Simulation summary

Formula	System	Functional	Wiberg bond order from As to the ligand's phosphoryl O	Lowest As–hydroxide bond order (Wiberg)	Largest As–hydroxide Wiberg bond order
monoanion [As(HPO4)(OH)2]⁻ in water solution	trigonal pyramidal, singlet, ligand bound by 1 phosphoryl O, protonated at phosphoryl O; ligand, in any protonation state: phosphate	ωB97M-V/SMD//B3LYP-D4 with no outer waters	0.71	0.76	0.86